{"compound": "V-W compound VW", "space_group": "#221", "method": "DFT (PBE)", "remark": "doubtful: it includes the strain energy of another functional's geometry", "mixing energy relative to V and W in the Im-3m structure [meV per atom]": -76.05}